Calculated properties

According to optB88-vdW//rev-vdW-DF2, the elementary step WCl* → W* + Cl* over the silicon-terminated (112) facet of tetragonal WSi2 with iodine preadsorbed at 4.8 atoms nm⁻² (1.24 nm² cell) (remark: this method puts whole depositions too far uphill; the surface itself rearranges; the layer rearranges into a higher form than its reference, and a lower one may exist) has a reaction energy (each species adsorbed separately) of 0.14 eV. At the r2SCAN+rVV10//rev-vdW-DF2 level, the reaction Si2H6* → 2 SiH3* on Ni-terminated δ-Ni2Si(100) (axes b < a < c) precovered with 13.4 Si per nm² (1.05 nm² cell) (remark: not checked against measurements; the surface itself rearranges) shows a reaction energy (each species adsorbed separately) of -2.00 eV.